First-principles data

Task: estimate the vdW-DF result for an atomically thin sheet of SrInBF₆ (P1) (2-layer) (remark: doubtful).
Answer: m_h* (harmonic average over directions) 2.052 m_e

Task: estimate the DFT-HSE06 result for a Ti-on-Nb substitution (site 1 of 2) in Nb₃Ni₅Sb₅ (C2) (1/6 substitution).
Answer: computed widest gap in the density of states around E_F 0.615 eV and computed HOMO-LUMO gap 0.000 eV

Task: estimate the EV93 result for Ba₂PN₃ (P-1) (remark: doubtful).
Answer: m_h* (harmonic average over directions) 1.972 m_e

Q: What does DFT-r2SCAN give for Li₂YO₆I (R-3)?
A: The formation enthalpy is -1.94 eV per atom.

Q: What does DFT-r2SCAN give for ScTa₅Nb₁₀C₈ (P3m1) (pair arrangement: intermediate) (remark: doubtful)?
A: The pair interaction energy E_int (negative values indicate attraction) is 0.041 eV.

Q: What does DD-r2SCANH give for a Lu-on-W substitution in ZnWO₄ (zinc tungsten oxide) (P2/c) (1/4 substitution) (remark: doubtful: the k-mesh, or the interpolation on it, may be too coarse)?
A: The computed HOMO-LUMO gap is 0.765 eV.

Q: What does r2SCAN+D3(BJ)-ATM+SOC give for a (11-20) slab of Ba₂AuCuAs₂ (P-6m2) (8.8-Å-thick slab)?
A: The IP is 3.33 eV.

Task: estimate the DFT-r2SCAN result for Ru2Co4PtGeSi4 (I4mm) (remark: doubtful: it includes the strain energy of another functional's geometry).
Answer: formation enthalpy -0.32 eV per atom

Q: What does DFT-PBEsol give for a thin film exposing the (001) face of Ti₃SiC (~12 Å thick, indexed on the ordered crystal's axes, outermost Ti replaced by Hf)?
A: The N(E) within ~0.2 eV of E_F is 0.756 states/eV per atom.

Q: What does WC give for a thin film exposing the (100) face of ScAlGe (~8 Å thick, indexed on the ordered crystal's axes, outermost Al replaced by In)?
A: The work function φ is 3.29 eV.

Q: What does DFT-PBEsol give for an Ag-on-Ru substitution in Ta₃Ru (P4/mmm) (1/8 substitution)?
A: The a is 3.203 Å, the unit cell dimension c is 6.471 Å, the mean dopant-site bond length (CN = 8) is 2.788 Å and the change in cell volume per atom is 0.749 %.

Q: What does AM05 give for Cr₂NbMoN₄ (P3m1)?
A: The N(E) within ~0.4 eV of E_F is 0.527 states/eV per atom.